Simulation summary

At the LDA level, a parallel bilayer of WSi2N4 in AbBcBbA AbBcBbA stacking (sites labeled bottom to top, uppercase for anions and lowercase for cations) (remark: not checked against measurements) shows an energy relative to AbBcBbA BcCaCcB stacking of 41.84 meV per unit cell and an interlayer spacing between the facing atomic planes of 3.636 Å.